At the rev-vdW-DF2 level, the reaction HCOOH* → HCOO* + H* on Mo(110) precovered with 5.3 Cl per nm² (1.12 nm² cell) (remark: the barrier may be too high, as the path starts above the reactants' lowest state; the layer rearranges into a higher form than its reference, and a lower one may exist) shows a O-H distance in the transition state (breaking bond) of 1.30 Å, a magnitude of the transition state's imaginary frequency (rigid slab) of 1193 cm-1, a net Bader charge on the adsorbate in the transition state of -0.50 e and a zero-point correction to the forward barrier of -0.17 eV.